Calculated properties

We ran MEAM (force field) on CoFe in Cmmm (+1% uniaxial strain parallel to [001]) and found that its E(ε) − E(0) is 0.798 meV per atom and its uniaxial stress σ (positive in tension) is 2.252 GPa.

We ran PET-OMat-S+D3(BJ) (machine-learned potential) on wurtzite InN (+3.6% [0001]/[1-100] shear strain) and found that its E(ε) − E(0) is 3.269 meV per atom and its shear stress σs is 1.792 GPa.

We ran SevenNet-0+D3(BJ) (machine-learned potential) on CdZnTe2 in R3m (-1.5% biaxial strain in the (0001) plane) and found that its E(ε) − E(0) is 2.875 meV per atom and its mean in-plane stress σ∥ (positive = tensile) is -0.987 GPa.

When β-Si3N4 in P6_3/m (+2.4% uniaxial strain parallel to [1-100]) is calculated with PET-OMat-S (machine-learned potential), the E(ε) − E(0) is 5.929 meV per atom and the uniaxial stress σ (positive in tension) is 7.638 GPa.

When B1 CaSe (uniaxial [111] strain of +2.4%, laterally clamped) is calculated with PET-MAD-S 1.6 (machine-learned potential), the E(ε) − E(0) is 4.207 meV per atom and the uniaxial stress σ (positive in tension) is 2.132 GPa.

When Ga2AlSbAs2 in P3m1 (uniaxial [11-20] strain of -3%, laterally clamped) is calculated with PBEsol, the E(ε) − E(0) is 8.147 meV per atom and the uniaxial stress σ (positive in tension) is -3.578 GPa.

When Cd2ZnS2Se in Imm2 (-2.4% biaxial strain in the (010) plane) is calculated with PBE, the E(ε) − E(0) is 8.893 meV per atom and the mean in-plane stress σ∥ (positive = tensile) is -2.208 GPa.

When BiSb3Se3Te3 in R3m (+2.4% biaxial strain parallel to (001)) is calculated with MACE-MPA-0+D3(BJ) (machine-learned potential), the E(ε) − E(0) is 6.174 meV per atom and the mean in-plane stress σ∥ (positive = tensile) is 1.373 GPa.

We ran SevenNet-l3i5 (machine-learned potential) on LaMnZn2 in P4/mmm (-1.5% biaxial strain parallel to (001)) and found that its E(ε) − E(0) is 1.320 meV per atom and its mean in-plane stress σ∥ (positive = tensile) is -0.744 GPa.

We ran PBEsol on Al2AsPO8 in I-4 (+2.4% biaxial strain in the (001) plane, other dimensions held) and found that its E(ε) − E(0) is 1.671 meV per atom and its mean in-plane stress σ∥ (positive = tensile) is 0.984 GPa.

We ran SevenNet-0 (machine-learned potential) on CdScInO4 in R3m (uniaxial [0001] strain of +3%, laterally clamped) and found that its E(ε) − E(0) is 7.793 meV per atom and its uniaxial stress σ (positive in tension) is 5.696 GPa.

When delta-MoN in P63mc (+2% biaxial strain in the (0001) plane, other dimensions held) is calculated with PET-OMAD-S (machine-learned potential), the E(ε) − E(0) is 16.38 meV per atom and the mean in-plane stress σ∥ (positive = tensile) is 12.77 GPa.